First-principles data

At the ωB97M-V//ωB97X-D3(BJ) level, the gas-phase dissociation Si(NMe2)(OMe)2⁺ → Si(OMe)2⁺ + NMe2 (remark: not checked against measurements) shows a ΔE_diss(0 K) of 4.85 eV.
According to ωB97M-V//ωB97X-D3(BJ), the NBr⁺ + H dissociation pathway of isolated NHBr⁺ (remark: not checked against measurements; a ground state's spin is unsure) has a ΔE_diss(0 K) of 3.75 eV.
At the ωB97M-V//ωB97X-D3(BJ) level, the gas-phase dissociation AlH(vinyl)⁺ → AlH + C2H3⁺ (remark: not checked against measurements) shows a ΔE_diss(0 K) of 4.15 eV.
According to ωB97M-V//ωB97X-D3(BJ), the gas-phase dissociation AlMe2Cl⁺ → AlMe2 + Cl⁺ (remark: not checked against measurements) has a ΔE_diss(0 K) of 8.85 eV.
At the ωB97M-V//ωB97X-D3(BJ) level, Br atom loss from gas-phase SiBrI3⁻ to give SiI3⁻ (remark: not checked against measurements) shows a ΔE_diss(0 K) of 1.93 eV.
According to ωB97M-V//ωB97X-D3(BJ), the gas-phase dissociation AlHFCl⁺ → AlFCl⁺ + H (remark: not checked against measurements) has a ΔE_diss(0 K) of 0.30 eV.
According to ωB97M-V//ωB97X-D3(BJ), the gas-phase dissociation TeH(NHMe)⁻ (in loosely held pieces) → TeH + NHMe⁻ (remark: not checked against measurements) has a ΔE_diss(0 K) of 1.97 eV.
According to ωB97M-V//ωB97X-D3(BJ), the gas-phase dissociation MoCl4(NCMe)2⁻ → MoCl4(NCMe)⁻ + MeCN (NCMe: acetonitrile) (remark: not checked against measurements) has a ΔE_diss(0 K) of 0.62 eV.